First-principles data

| Compound | Space group | System | Method | Remark | Result |
|---|---|---|---|---|---|
| sphalerite-type GaN with Zn and Nb occupying 16.7% and 8.33% of the cation sublattice, respectively | - | stress-free, one quasi-random Ga36Zn8Nb4N48 cell | r2SCAN+rVV10 | - | cell volume divided by the number of cation sites 23.35 Å^3 |
| amorphous indium zinc oxide with an atomic In:Zn ratio of 1:1 | - | O atom (bonded to 1 In and 3 Zn; to 1 In and 2 Zn without the defect; 3.02 Å from the defect) at an O vacancy (charge 0; the missing O was bonded to 3 In and 1 Zn; nearest metals In at 2.0 Å, In at 2.4 Å, Zn at 2.6 Å, In at 2.8 Å and Zn at 3.4 Å) | DFT (r2SCAN) | such values missed their lab check; a learned potential made the glass | ¹⁷O C_Q -2.12 MHz; asymmetry parameter of the nuclear quadrupole interaction 0.47 |
| H-covered diamond(001)-2×1 | - | reaction H* + H* → H2(g) (recombinative desorption) at the two atoms of one dimer (C-H and C-H), 1.01 nm² cell | ωB97M-V//r2SCAN+rVV10 | not checked against measurements | energy of reaction to the separated products 3.94 eV; ΔEr to the adsorbed product state, prior to desorption 3.86 eV; desorption energy E_des (gaseous product) 0.07 eV |
| cleavage of the Ge–Ge bond in GeH(GeH3)2-GeH3 (Ge cluster model) by HF in aqueous solution | - | 3 further explicit waters, etchant at 1 mol/L, direct path with no adduct | ωB97M-V/SMD//B3LYP-D4 | this method missed its lab check; ωB97M-V's barriers for Ge and SiGe are far above those from measured etch rates | overall free-energy barrier ΔG‡ (25 °C, largest climb from the reactants or any earlier minimum) 164.5 kJ/mol; log10 of the per-bond transition state theory rate in s⁻¹ at 25 °C in 1 M etchant -16.0; log_10 of the second-order transition-state theory rate constant per bond in M⁻¹ s⁻¹ (25 °C, dilute limit) -16.0 |
| amorphous indium gallium oxide with an atomic In:Ga ratio of 2:1 | - | O atom (bonded to 3 In; to 4 In without the defect; 1.66 Å from the defect) at interstitial H (charge +1; as a hydroxyl; nearest metals Ga at 2.5 Å, Ga at 2.6 Å, In at 2.7 Å, In at 2.8 Å and In at 2.9 Å) | LAK on r2SCAN geometries | such values missed their lab check; a learned potential made the glass | ¹⁷O C_Q 2.82 MHz |
| InGaZnO4 glass | - | reaction In-O + H2O → In-OH + H-O of one molecule with one In-O bond, at one 2.27 Å bond picked as typical, with the attacked In bonded to 6 O, and the leaving O to 2 Ga, 1 Zn and 1 In at angles of 95°, 96° and 96° to the bond | r2SCAN+rVV10 | a learned potential made the glass | calculated Γ-point band gap of the cell before the molecule is introduced 1.49 eV; calculated supercell band gap at Γ with the unreacted molecule nearby 1.52 eV |
| dissociation of adsorbed C2H4 into adsorbed CH2CH and H on CH-precovered Rh(111) (4.0 CH per nm²) | - | 1.01 nm² cell | r2SCAN+rVV10//rev-vdW-DF2 | the same calculation in rev-vdW-DF2 missed its lab check on clean surfaces' barriers; any barrier to entering the layer is left out; the slab's lower magnetic state isn't used | apparent activation energy relative to the gas-phase reactant -0.95 eV |
| the reaction AlH3(N(CH3)3)* → AlH2(N(CH3)3)* + H* on Ir(111) precovered with 11.6 Al per nm² | - | 1.03 nm² cell | harmonic transition-state theory on rev-vdW-DF2 | this method missed its lab check on clean surfaces' barriers; the surface itself rearranges; the search may have missed a lower arrangement of the layer; no saddle, as the path falls straight to the products; may be too fast, as any rise to the separated fragments isn't counted | log10 of the fraction of gas-phase collisions with the surface that lead to reaction at 300 °C 0.0 |
| F transfer from adsorbed SiF3 to the Si/Ti-terminated C54-TiSi2(131) surface (unit cell with a < b < c) to give SiF2* and F* | - | - | rev-vdW-DF2 | not checked against measurements | ΔE_rxn (species adsorbed separately) -0.44 eV |
| AlN(0001) with 0.75 ML NH2 and 0.25 ML NH3 on the top-layer Al atoms | - | band of the rock of NH2 bonded to Al (mixed with the wag of NH2 bonded to Al; rock of NH3 bonded to Al; the highest in wavenumber of 3 such; 5 modes per cell), 1.0 nm² cell | r2SCAN+rVV10 | the slab has an unscreened polarization field | intensity-weighted band centre (harmonic) 814 cm^-1; harmonic frequency with H replaced by D 615 cm^-1 |
| otherwise adsorbate-free GaN(10-10) surface | - | reaction Ga(CH3)2* → GaCH3* + CH3* (decomposition of an adsorbed fragment; the group's CH3 moves to a surface Ga atom that is three or more bonds from its site, and its Ga atom bonds to a surface N atom that is two bonds from its site) at two bonded surface atoms (Ga-H and N-Ga(CH3)2), 1.32 nm² cell | HSE06-D3(BJ)//r2SCAN+rVV10 | not checked against measurements | ΔrE -0.17 eV; ΔE_rxn, product at the best site found -0.37 eV |
| an isolated pair of neutral C and Bi atoms | - | lowest electronic state found, classical scattering by the repulsive part of the potential, by centre-of-mass energy | scalar-relativistic ωB97M-V | not checked against measurements | transport cross section at 100 eV 3.13 Å²; transport cross section at 300 eV 1.83 Å²; transport cross section at 1000 eV 0.901 Å²; transport cross section at 3000 eV 0.415 Å² |
| Al3Sc | Pm-3m | free-standing 0.61 nm thick (100) film, 3 atomic layers, both faces Al-terminated, with 6 Cl atoms/nm² adsorbed in an ordered layer on the top face, 300 K, current along [010] | PBEsol on rescaled r2SCAN geometries | not checked against measurements | conductance per unit width in the ballistic limit (Fermi energy shifted by -0.2 eV) 4.93 G₀/nm; conductance per unit width in the ballistic limit (Fermi energy shifted by -0.1 eV) 4.87 G₀/nm; conductance per unit width in the ballistic limit (Fermi energy shifted by +0.1 eV) 5.05 G₀/nm; conductance per unit width in the ballistic limit (Fermi energy shifted by +0.2 eV) 4.79 G₀/nm |
| In2O3 in the amorphous phase | - | O atom (of a hydroxyl; neighbours In at 2.27 Å (which has 6 O), In at 2.33 Å (6 O); H at 0.978 Å; 0.98 Å from the defect) at interstitial H (charge +1; as a hydroxyl; nearest metals In at 2.6 Å, In at 2.8 Å, In at 2.9 Å, In at 3.2 Å and In at 3.3 Å), 1 eV broadening, energy scale calibrated to ZnO's measured peak | r2SCAN with half a core hole | such values missed their lab check; a learned potential made the glass | X-ray absorption onset E_onset at the O K edge (0.25 Mb criterion) 532.91 eV; spectral centroid Ec of the oxygen K-edge absorption in the range 528 to 548 eV 539.02 eV; O K-edge NEXAFS peak position (1st of 2) 536.4 eV; O K-edge absorption peak energy (2nd of 2 peaks) 539.2 eV |
| Ga substituting for one Cu atom at a depth of 1.8 Å in Cu(100) | - | - | r2SCAN+rVV10 on rescaled rev-vdW-DF2 geometries | the same calculation in rev-vdW-DF2 missed its lab check on pure metals | substitution energy of Ga for Cu (Ga referenced to gas-phase GaH3 minus 3/2 H2, Cu to solid Cu) -1.90 eV; segregation energy relative to the equivalent site 5.4 Å below the surface (negative if this site is favored) 0.09 eV |
| 4H-SiC | - | O at an interstitial site complexed with a C interstitial, in its lowest form at each charge | DD-r2SCAN | not checked against measurements | donor level (+/0) above Ev 2.15 eV; pressure coefficient of the energy separation from the VBM up to the (+1/0) level -3 meV/GPa; linear pressure coefficient of E_CBM − ε(+1/0) 6 meV/GPa |
| amorphous In-Ga-Zn oxide (In:Ga:Zn = 1:3:6) | - | Zn atom (bonded to 4 O at 1.93 to 2.06 Å), defect-free, quenched sample 3 | DFT (r2SCAN) | such values missed their lab check; a learned potential made the glass | ⁶⁷Zn quadrupole coupling constant (C_Q) 27.0 MHz; asymmetry parameter of the nuclear quadrupole interaction 0.47 |
| otherwise H-terminated Si(001)-2×1 | - | band of the symmetric Si-Cl stretch of Cl bonded to Si (mixed with the symmetric Ge-Si stretch of Si bonded to two Cl and two Ge; one mode per cell) at the reacting site after the step SiCl2(g) → SiCl2* (at the two atoms of one dimer (bare Ge and bare Ge)), 2.4 nm² cell | DFT-PBEsol | not checked against measurements; the product may have lower forms; rough, from few k-points | IR intensity per cell summed over both in-plane directions 0.0 km/mol |
| H adatom on Ru(0001) already carrying 11.8 O atoms/nm² | - | 1.02 nm² cell | r2SCAN+rVV10//rev-vdW-DF2 | the same calculation in rev-vdW-DF2 missed its lab check on clean surfaces | reaction energy of formation from gaseous H2 -0.25 eV; adsorption energy penalty vs. the clean surface (positive = weaker binding) 0.48 eV |
| gas-phase dissociative ionization e⁻ + SiF3(OPh) → SiF3⁺ + OPh + 2 e⁻ | - | - | r2SCAN-D4//ωB97X-D3(BJ) | not checked against measurements | thermochemical onset at 0 K 13.51 eV |
| orthorhombic calcium palladium germanide (Ca2Pd2Ge) | #43 | r2SCAN structure, axes c < a < b | hybrid DFT (HSE06) | - | average Fermi velocity 3.98 ×10⁵ m/s |
| β-Si3N4(0001) with 6.0 NH2 and 6.0 NH per nm² | - | etch step (*N)2(*NH)SiCl + HF(g) → (*N)2(*NH)SiF + HCl(g) (HF replacing Cl), 1.50 nm² cell | transition-state theory on rev-vdW-DF2//r2SCAN+rVV10 | r2SCAN+rVV10 missed its lab check on barriers | log₁₀[r(1 Torr, 25 °C)/s⁻¹] for reaction from the gas phase (r per free site) -11.5; log₁₀[r(1 Torr, 250 °C)/s⁻¹] for reaction from the gas phase (r per free site) -5.1; log₁₀[r(1 Torr, 600 °C)/s⁻¹] for reaction from the gas phase (r per free site) -1.7; common logarithm of the rate coefficient in s⁻¹ for crossing the barrier from the adsorbed state at 25 °C -9.4; common logarithm of the rate coefficient in s⁻¹ for crossing the barrier from the adsorbed state at 250 °C 0.1; common logarithm of the rate coefficient in s⁻¹ for crossing the barrier from the adsorbed state at 600 °C 5.2 |
| quartz (SiO2) | #154 | Si vacancy, charge -1, spin 1/2, about C1 symmetry, nucleus: Si with 4 O at 1.61 to 1.64 Å, 1.64 Å from the atom with the most spin | PBEsol on HSE06 geometries | this charge is never the stable one; the isotropic part lacks core polarization | isotropic hyperfine constant a(²⁹Si) 34.7 MHz; ²⁹Si anisotropic hyperfine parameter b (with A∥ = a + 2b) -1.02 MHz |
| one Pd atom on substrate-free monolayer 1H-MoTe2 with one vacant Mo site | - | where it lands, in a periodic sheet of 62 atoms | r2SCAN+rVV10 | - | top filled electronic level, measured from the vacuum level on the side where the atom sits -4.71 eV; LUMO energy referenced to vacuum at the atom-bearing face -4.35 eV |
| rearranged form of fluorinated β-Ga2O3(010), with terminal F and bridging F, after replacing 1.5 O per nm² by 2 F each | - | reaction O(surface) + 2 HF(g) → 2 F(surface) + H2O(g), 1.37 nm² cell | rev-vdW-DF2//r2SCAN+rVV10 | not checked against measurements | mean energy change of the reaction on going from zero to this coverage -0.77 eV; incremental reaction energy, averaged from 0.7 per nm² up to this coverage -1.01 eV |
| reaction SnCl2(NH2)2(g) → SnCl2(NH2)(g) + NH2(g) | - | - | PBE0-D3(BJ)//ωB97X-D3(BJ) | not checked against measurements | BDE(0 K) 2.89 eV |
| wurtzite ZnO | P63mc | As on O's site, charge +1, spin 1, about C1 symmetry, nucleus: Zn with 3 O at 1.92 Å and 1 As at 2.47 Å, 2.47 Å from the atom with the most spin | r2SCAN on HSE06 geometries | the isotropic part lacks core polarization | isotropic part of the zinc-67 hyperfine coupling -7.77 MHz; axial component (A∥ − A_iso)/2 of the ⁶⁷Zn hyperfine tensor 5.46 MHz |
| freestanding (-111)-oriented monoclinic Hf0.5Zr0.5O2 (P21/c) thin film with a thickness of 5 cation layers | - | Hf and Zr in alternate planes, with 1 H2O taken up on each face per 44 Å² cell | r2SCAN+rVV10 | not checked against measurements; sensitive to the arrangement of H | avg. O bond length (O CN = 3, higher-E_vac side) 2.13 Å; ⟨q_Bader⟩ of O bound to 3 cations at the higher-E_vac surface -1.33 e; avg. O bond length (O CN = 4, higher-E_vac side) 2.19 Å; ⟨q_Bader⟩ of O bound to 4 cations at the higher-E_vac surface -1.36 e; average bond length of OH bonded to 1 cation on the surface with the higher vacuum level 2.04 Å; average Bader charge of OH bonded to 1 cation on the surface with the higher vacuum level -0.67 e |
| freestanding (111)-oriented HfO2 thin film 3 cation layers thick, cut from the ferroelectric orthorhombic Pca2_1 phase | - | polar axis c, with 4 H2O taken up on each face and 1 × (H⁺ taken off on the positive face and H⁺ added on the negative face) per 45 Å² cell | r2SCAN+rVV10 | not checked against measurements | ratio of mid-film to bulk polar displacement along the bulk polar direction 101 %; abs. IP polar displacement, cations vs. anions, film center 0.225 Å; surface-normal component of the polar displacement at mid-thickness (cations vs. anions, toward the positive face) 0.183 Å |
| H-free amorphous silicon oxycarbide (9% C) with one extra Mo atom | - | charge 0, mean over cells' lowest sites | DFT (r2SCAN) | the glass is a bond-switching model | net Bader charge of Mo 1.08 e; net magnetic moment (spin) 4 μ_B |
| formation of the CHClBr⁺/Cl⁻ ion pair in electron collisions with free CHCl2Br molecules | - | - | CCSD(T)//ωB97X-D3(BJ) | not checked against measurements | thermochemical onset at 0 K 7.79 eV |
| an NbOI2-type monolayer of NbOI2 | - | at -4% biaxial strain, relaxed from a polar start | HSE06 on r2SCAN+rVV10 geometries | not checked against measurements; it has no polar well | calculated VBM–CBM gap 1.31 eV |